We ran DFT-PBEsol on the band of the Si-O stretch of OH bonded to Si (mixed with the bend of OH bonded to Si; motion of the slab's own bonds; 3 modes per cell) at the reacting site before the step Hf-O-H* + HfCl4 → Hf-O-HfCl3* + HCl (earlier: HfCl4 binds at O-H and loses Cl as HCl, then H2O replaces the grafted group's Cl with OH, releasing HCl (three times)) on (101) surface of α-cristobalite SiO2 with 4.9 Q³ silanols/nm² (A_cell = 1.6 nm²) (remark: such values missed their lab check in r2SCAN+rVV10) and found that its intensity-weighted band centre (harmonic) is 930 cm-1.

When the band of the twist of SiH2 bonded to two Si (mixed with the rock of SiH3 bonded to Si; one mode per cell) at the reacting site after the step Si2H6(g) → Si2H5* + H* (at an adatom and the nearest rest atom (bare Si and bare Si)) on clean Si(111)-2×2 with adatoms (A_cell = 1.5 nm²) is calculated with r2SCAN+rVV10 (remark: the product may have lower forms), the wave number (harmonic) is 672 cm-1 and the harmonic wavenumber with deuterium substituted for hydrogen is 493 cm-1.